gas-phase dissociative electron attachment e⁻ + SiCl(NHMe) → SiCl + NHMe⁻ by ωB97M-V//ωB97X-D3(BJ) (remark: not checked against measurements) => thermochemical reaction threshold ΔE(0 K) 3.95 eV